Calculated properties

Crystal, Space group, Functional, E_form [eV/atom]
RhSbTe, Pmn2₁, r²SCAN, -0.56